Crystal & Case & Functional & Remark & Log10 of the uptake rate on W(110) over that on Si3N4 (150 °C) & Log10 of the uptake rate on W(110) over that on Si3N4 (250 °C) & Log10 of the uptake rate on W(110) over that on Si3N4 (350 °C) \\
\hline
bare W(110) vs. amorphous Si$_{3}$N$_{4}$, NH$_{2}$ and NH densities 4.3 and 4.3 nm⁻² & initial uptake of bis(ethylbenzene)molybdenum after the inhibitor 3-hexyne (100 Pa; a full layer wherever it stays), precursor pressure at the surface 10 Pa & transition-state theory on optB88-vdW//r2SCAN+rVV10 (no better than guessing on published processes) & r2SCAN+rVV10 missed its lab check on sticking probabilities; first steps on ideal surfaces, not a film's selectivity; one patch of a glass that a learned potential made; the slab has a lower form; this approach missed its lab check on selectivity; uptake on Si3N4 is rough; uptake on W(110) is rough & -2.0 & -1.6 & -1.4 \\